According to DFT (r2SCAN), Mn2K3P2F (No. 44) has a density of 2.80 g/cm³, an energy above competing phases of 33 meV/atom and a cohesive energy of 3.30 eV/atom.
At the DFT-PBE level, potassium gold sulfide (KAuS) (No. 63) shows a density of 4.98 g/cm³, an energy above competing phases of 10 meV/atom and a cohesive energy of 3.11 eV/atom.
According to DFT-PBE, Li7Si2B (No. 166) has a density of 1.50 g/cm³, an energy above competing phases of 144 meV/atom, a cohesive energy of 2.77 eV/atom and a states at Fermi level of 0.14 per eV per atom.
According to DFT (r2SCAN), Mg2AlB2 (P-6m2) has a volume of 13.4 Å³/atom.